DFT results

At the HSE06 level, C14H12CuN2O8S2 [P-1] shows a calculated minimum direct band gap of 3.81 eV.